Simulation summary

Within r²SCAN, Pd8AlSb2 (Immm) is found to have an interband part of Im ε(ω) at a photon energy of 3 eV of 9.1 and an interband part of Im ε(ω) at a photon energy of 5 eV of 6.2.

Ti2V4C3P3 (C2/c) was studied in r²SCAN, where its interband part of Im ε(ω) at a photon energy of 0.5 eV equals 54, its interband part of Im ε(ω) at a photon energy of 0.75 eV equals 52, its interband part of Im ε(ω) at a photon energy of 1 eV equals 44, its interband part of Im ε(ω) at a photon energy of 1.25 eV equals 34, its interband part of Im ε(ω) at a photon energy of 1.5 eV equals 27 and its interband part of Im ε(ω) at a photon energy of 2 eV equals 19.

Within r²SCAN, the Zr-Rh-Zn compound Zr5Rh4Zn (P4/mmm) is found to have an interband part of Im ε(ω) at a photon energy of 0.5 eV of 70, an interband part of Im ε(ω) at a photon energy of 0.75 eV of 40, an interband part of Im ε(ω) at a photon energy of 1 eV of 33, an interband part of Im ε(ω) at a photon energy of 1.25 eV of 28, an interband part of Im ε(ω) at a photon energy of 1.5 eV of 23 and an interband part of Im ε(ω) at a photon energy of 2 eV of 15.

LaTe2S (Cmcm) was studied in r²SCAN+rVV10, where its interband part of Im ε(ω) at a photon energy of 3 eV equals 2.7 and its interband part of Im ε(ω) at a photon energy of 5 eV equals 8.6.

the Mg-Au-Ga compound MgAu14Ga (P4/mmm) was studied in r²SCAN, where its interband part of Im ε(ω) at a photon energy of 3 eV equals 9.2 and its interband part of Im ε(ω) at a photon energy of 5 eV equals 4.7.

Within r²SCAN+rVV10, LaSnTe (I4/mmm) is found to have an interband part of Im ε(ω) at a photon energy of 3 eV of 11 and an interband part of Im ε(ω) at a photon energy of 5 eV of 8.1.

Within r²SCAN, the Y-Pt-Al compound Y2PtAl3 (R-3m) is found to have an interband part of Im ε(ω) at a photon energy of 0.5 eV of 78, an interband part of Im ε(ω) at a photon energy of 0.75 eV of 58, an interband part of Im ε(ω) at a photon energy of 1 eV of 45, an interband part of Im ε(ω) at a photon energy of 1.25 eV of 26, an interband part of Im ε(ω) at a photon energy of 1.5 eV of 22 and an interband part of Im ε(ω) at a photon energy of 2 eV of 16.

the Ca-Pt-Ga-Al compound CaPt2GaAl (I-4m2) was studied in r²SCAN, where its interband part of Im ε(ω) at a photon energy of 3 eV equals 7.0 and its interband part of Im ε(ω) at a photon energy of 5 eV equals 4.5.